Simulation summary

At the r2SCAN+rVV10 level, NiFeTe [P-3m1] shows an elastic constant C11 of 160 GPa, an elastic constant C12 of 75.7 GPa, an elastic constant C13 of 18.0 GPa, an elastic constant C33 of 52.7 GPa, an elastic constant C44 of 17.6 GPa and an elastic constant C14 of 11.4 GPa.
According to r2SCAN, In6Ga2Bi [#12] has an elastic constant C11 of 51.4 GPa, an elastic constant C12 of 31.4 GPa, an elastic constant C13 of 47.2 GPa, an elastic constant C22 of 46.0 GPa, an elastic constant C23 of 34.3 GPa and an elastic constant C33 of 50.4 GPa.
According to r2SCAN, Y2Cu3Si [#25] has an elastic constant C44 of 43.4 GPa, an elastic constant C55 of 32.5 GPa and an elastic constant C66 of 46.3 GPa.
According to r2SCAN, RbNdMo2O8 [Pbcn] has an elastic constant C44 of 13.6 GPa, an elastic constant C55 of 31.8 GPa and an elastic constant C66 of 8.1 GPa.